| compound | symmetry | method | calculated energy band gap [eV] |
|---|---|---|---|
| LiLa2NbO6 | P21/c, no. 14 | B1WC | 5.0 |